Calculated properties

* TiRh4Zn2Ga (P4/mmm): DFT-PBEsol elastic constant C33 303.8 GPa, elastic constant C44 108.3 GPa, Poisson's ratio (Hill average) 0.310, longitudinal speed of sound in a polycrystal 5.754 km/s, transverse speed of sound in a polycrystal 3.017 km/s, elastic Debye temperature 423.1 K
* Sc2In2GaN5 (R-3m): DFT-PBEsol elastic constant C33 379.9 GPa, elastic constant C44 86.34 GPa, Poisson's ratio (Hill average) 0.286, longitudinal speed of sound in a polycrystal 7.048 km/s, transverse speed of sound in a polycrystal 3.859 km/s, elastic Debye temperature 570.1 K
* hexagonal Ru₅Pt (P6̄2m, No. 189): DFT-PBEsol elastic constant C33 682.1 GPa, elastic constant C44 147.2 GPa, Drude plasma energy (mean over directions) 5.085 eV, Drude plasma energy (in the basal plane) 4.113 eV, Drude plasma energy (along c) 6.614 eV, resistivity times mean free path, ρλ (mean over directions) 9.104 10⁻¹⁶ Ω m²
* tetragonal RbSrBi (P4/nmm, No. 129): DFT-PBEsol elastic constant C33 25.23 GPa, elastic constant C44 4.62 GPa, Poisson's ratio (Hill average) 0.296, longitudinal speed of sound in a polycrystal 2.302 km/s, transverse speed of sound in a polycrystal 1.240 km/s, elastic Debye temperature 114.6 K
* tetragonal Rb₂H₂S (I4/mmm, No. 139): DFT-PBEsol elastic constant C33 30.62 GPa, elastic constant C44 4.79 GPa, Poisson's ratio (Hill average) 0.307, longitudinal speed of sound in a polycrystal 3.105 km/s, transverse speed of sound in a polycrystal 1.638 km/s, elastic Debye temperature 192.9 K
* tetragonal Mg₂HgZnTe₄ (I4̄2m, No. 121): DFT-PBEsol elastic constant C33 52.74 GPa, elastic constant C44 18.74 GPa, highest zone-centre vibration of the computed cell 260.1 cm⁻¹, Poisson's ratio (Hill average) 0.342, longitudinal speed of sound in a polycrystal 3.344 km/s, transverse speed of sound in a polycrystal 1.639 km/s
* rhombohedral YAl₂CNO (R3̄m, No. 166): DFT-PBEsol elastic constant C33 269.1 GPa, elastic constant C44 127.8 GPa, Poisson's ratio (Hill average) 0.225, longitudinal speed of sound in a polycrystal 8.794 km/s, transverse speed of sound in a polycrystal 5.239 km/s, elastic Debye temperature 751.3 K
* tetragonal RuNi₂Si₃ (P4/mmm, No. 123): DFT-PBEsol elastic constant C33 342.7 GPa, elastic constant C44 64.39 GPa, Poisson's ratio (Hill average) 0.371, longitudinal speed of sound in a polycrystal 6.459 km/s, transverse speed of sound in a polycrystal 2.928 km/s, elastic Debye temperature 435.9 K
* tetragonal Sr₂Se₃ (I4₁md, No. 109): DFT-PBEsol elastic constant C33 80.34 GPa, elastic constant C44 12.69 GPa, Poisson's ratio (Hill average) 0.306, longitudinal speed of sound in a polycrystal 3.521 km/s, transverse speed of sound in a polycrystal 1.860 km/s, elastic Debye temperature 206.3 K
* rhombohedral NbSn₂S₆ (R3̄, No. 148): HSE06+D3(BJ) elastic constant C33 44.36 GPa, elastic constant C44 14.77 GPa, Poisson's ratio (Hill average) 0.243
* rhombohedral Pd₅In (R32, No. 155): DFT-PBEsol elastic constant C33 286.6 GPa, elastic constant C44 40.21 GPa, Poisson's ratio (Hill average) 0.366, longitudinal speed of sound in a polycrystal 4.656 km/s, transverse speed of sound in a polycrystal 2.141 km/s, elastic Debye temperature 289.5 K
* BaYSb (P4/nmm): DFT-PBEsol elastic constant C33 39.52 GPa, elastic constant C44 5.30 GPa, Drude plasma energy (mean over directions) 1.773 eV, Drude plasma energy (in the basal plane) 1.879 eV, resistivity times mean free path, ρλ (mean over directions) 30.26 10⁻¹⁶ Ω m², resistivity times mean free path, ρλ (in the basal plane) 29.22 10⁻¹⁶ Ω m²
* tetragonal K₂BeO₂ (I4/mmm, No. 139): BEEF-vdW elastic constant C33 78.66 GPa, elastic constant C44 7.36 GPa, Poisson's ratio (Hill average) 0.305, longitudinal speed of sound in a polycrystal 4.778 km/s, transverse speed of sound in a polycrystal 2.531 km/s, elastic Debye temperature 313.1 K
* tetragonal ordered Sr₁.₅Ca₀.₅Ga (P4/mmm, No. 123): DFT-HSE06 elastic constant C33 27.36 GPa, elastic constant C44 21.52 GPa, Poisson's ratio (Hill average) 0.195, longitudinal speed of sound in a polycrystal 3.525 km/s, transverse speed of sound in a polycrystal 2.169 km/s, elastic Debye temperature 216.1 K
* rhombohedral calcium hexafluorosilicate (R3̄, No. 148): DFT-PBEsol elastic constant C33 42.30 GPa, elastic constant C44 25.81 GPa, Poisson's ratio (Hill average) -0.050, longitudinal speed of sound in a polycrystal 3.568 km/s, transverse speed of sound in a polycrystal 2.582 km/s, elastic Debye temperature 340.9 K
* tetragonal MgAg₂SnS₄ (P4̄2m, No. 111): rVV10 elastic constant C33 68.69 GPa, elastic constant C44 18.69 GPa, Poisson's ratio (Hill average) 0.383, longitudinal speed of sound in a polycrystal 4.195 km/s, transverse speed of sound in a polycrystal 1.829 km/s, elastic Debye temperature 211.6 K